Computed values

compound; case; functional; remark; result
trisilylamine adsorbed on hydroxylated α-Al2O3(0001), with 15.3 bridging OH per nm²; coverage 0.73 per nm², intact; HSE06-D3//r2SCAN+rVV10; not checked against measurements; adsorption energy, negative when adsorption is favourable -0.77 eV
the reaction cyclo[C(CH2CH3)CH2CH2CH2CH2CH]* → cyclo[C(CH2CH3)CH2CH2CH2CHCH]* + H* on Ru(10-11); -; optB88-vdW//rev-vdW-DF2; not checked against measurements; ΔE_rxn (species adsorbed separately) -0.58 eV
gaseous InFBr2⁻; doublet, anion of: dibromofluoroindium; ωB97X-D3(BJ); -; zero-point energy 0.073 eV
the reaction MoO(OH)* + H* → MoO* + H2O* on Mo/N-terminated β-Mo2N(001); -; harmonic transition-state theory on RPBE//rev-vdW-DF2; "the program warned about an electronic state; the saddle is only one stage's, and another may be higher; DFT didn't follow the whole path"; "log10 of the site-normalized forward rate constant in s⁻¹ at unit coverages, 200 °C -11.2; log10 of the site-normalized forward rate constant in s⁻¹ at unit coverages, 300 °C -6.9; log10 of the site-normalized forward rate constant in s⁻¹ at unit coverages, 400 °C -3.9; log₁₀(k_−1/s⁻¹), reverse step, per site with θ = 1 for each reacting adsorbate, T = 300 °C 9.7"
the gas-phase dissociation RhFCl⁻ → RhCl + F⁻; -; ωB97M-V//ωB97X-D3(BJ); not checked against measurements; ΔE_diss(0 K) 3.53 eV
the gas-phase dissociative electron attachment e⁻ + PH2(OH) → PH(OH)⁻ + H; -; ωB97M-V//ωB97X-D3(BJ); not checked against measurements; thermochemical onset at 0 K 2.52 eV
amorphous In-Ga-Zn oxide (In:Ga:Zn = 5:1:6); "H atom (neighbours Zn at 1.67 Å (which has 3 O), Zn at 1.77 Å (4 O); nearest O at 2.50 and 2.71 Å) at interstitial H (charge -1; as H on metal; nearest metals Zn at 1.7 Å, Zn at 1.8 Å, In at 2.6 Å, In at 2.9 Å and Ga at 3.0 Å)"; DFT (r2SCAN); "such values missed their lab check, which had only other elements; a learned potential made the glass; usually not the lowest form at this charge"; "²H NMR quadrupolar coupling parameter C_Q 0.047 MHz; EFG asymmetry parameter η 0.61"
non-crystalline AlF3; ligand transfer F* + Al(CH3)3 → CH3* + AlF(CH3)2, which hands CH3 to a top Al atom (originally bonded to 5 F), 1.39 nm² cell; transition-state theory on RPBE//r2SCAN+rVV10; "r2SCAN+rVV10 missed its lab check on barriers; a higher saddle may lie on the way; one site of one small amorphous model; the products lie above the transition state"; "common logarithm of the reaction frequency per free site in s⁻¹ at 250 °C, gas supplied at 1 Torr -1.4; common logarithm of the reaction frequency per free site in s⁻¹ at 350 °C, gas supplied at 1 Torr -1.2; log10(k/s⁻¹) from the adsorbed state at 150 °C 10.6; log10(k/s⁻¹) from the adsorbed state at 250 °C 11.0; log10(k/s⁻¹) from the adsorbed state at 350 °C 11.3"
B3 AlP; nickel substituting for aluminum (Ni_Al); hybrid DFT (HSE06); this method missed its lab check; "most positive stable charge 0.00 e; minimum stable charge state -1 e"
Re + Hg system (two neutral atoms in free space); lowest electronic state found, relative to the separate atoms; scalar-relativistic PBE0; not checked against measurements; "interaction potential at an internuclear distance of 1 Å 333.6 eV; interaction potential at an internuclear distance of 1.1 Å 210.4 eV"
the aqueous oxidation of the Ga-As bond of GaCl2(H2O)-AsH2 (a cluster model of GaAs) by H2O2; 3 further explicit waters, etchant at 1 mol/L, multistep oxidation; ωB97M-V/SMD//B3LYP-D4; "this method missed its lab check; in ωB97M-V/SMD it lies below a neighboring minimum, so is no barrier from that side; includes the metal's uptake of water; the metal may hold too few waters"; Gibbs free energy of TS2 (Ga–As bond cleavage) relative to the separated reactants at 25 °C -271.5 kJ mol⁻¹
bare monoclinic HfO2(001); "surface O atom (bonded to 2 Hf, and to Mo of the adsorbate; level with the adsorbate-free surface's top heavy atom) beside intact adsorbed MoO2Cl2, coverage 0.95 per nm²"; r2SCAN ΔSCF on r2SCAN+rVV10 geometries; "its lab check passed, but had no case like this; the surface is metastable, as it has a lower form; partly dissociated, with a bond stretched by over 18%; at best metastable, as a reacted form is lower; a bond of the surface opens"; "O 1s binding energy (referenced to the vacuum level of the adsorbate-free surface, calibrated to one measured line) 535.38 eV; XPS chemical shift of O 1s from the substrate component -0.67 eV; ΔBE_initial(O 1s) vs. substrate peak -0.70 eV; O 1s core-level shift from the substrate line (final-state part only) 0.03 eV"